Calculated properties

Within HSE06 ΔSCF on r2SCAN+rVV10 geometries, a surface Hf atom (bonded to 6 O, and to Br of the adsorbate; 1.6 Å below the adsorbate-free surface's top heavy atom; one of 3 alike) beside intact adsorbed HfBr4 on hydroxylated monoclinic HfO2 (-111) facet with 2.3 terminal OH and 2.3 μ-OH groups per nm² (coverage 0.76 × 10¹⁴ cm⁻²) (remark: its lab check passed, but had no case like this; its calibration, in a metal, may not carry over; at best metastable, as a reacted form is lower; a bond of the surface opens; less sure for a transition metal in a compound) is found to have a core-level Hf 4f7/2 binding energy (from the vacuum level of the adsorbate-free surface, calibrated to one measured line) of 21.45 eV. Within PBEsol ΔSCF on r2SCAN+rVV10 geometries, a Hf atom (in BCl3HHfO2; bonded to 2 O and 3 Cl, and to O of the surface) of the adsorbed product of the step B-O-H* + HfCl4 → B-O-HfCl3* + HCl (earlier: BCl3 binds at O-H and loses Cl as HCl, then H2O replaces the grafted group's Cl with OH, releasing HCl (twice)) on α-cristobalite SiO2(101) with 4.9 single silanols per nm² (coverage 0.61 per nm²) (remark: its lab check passed, but had no case like this; its calibration, in a metal, may not carry over; the product may have lower forms; less sure for a transition metal in a compound) is found to have a core-level Hf 4f7/2 binding energy (from the vacuum level of the adsorbate-free surface, calibrated to one measured line) of 22.55 eV.